{"formula": "CdMg2S5Zn2", "sg": "#119", "case": "+1.5% biaxial strain in the (001) plane", "xc": "LDA", "energy relative to the unstrained cell [meV/atom]": 1.866, "mean in-plane stress, positive in tension [GPa]": 0.921}